First-principles data

Formula  Symmetry  System  Functional  Result
Lu2RhCoC2  Pmmm  -  PBEsol  longest Lu–X distance (X = first-shell neighbor) 2.457 Å
orthorhombic LaLuTe$_{6}$  No. 38  uniaxial strain ∥ [100]: -1.2%  PBE+D3(BJ)  longest Lu–X distance (X = first-shell neighbor) 3.269 Å; average Poisson strain 0.444 %
monoclinic LuYLa$_{2}$O$_{6}$  No. 6  uniaxial strain ∥ [100]: +3%  PBE  longest Lu–X distance (X = first-shell neighbor) 2.388 Å; average Poisson strain -0.702 %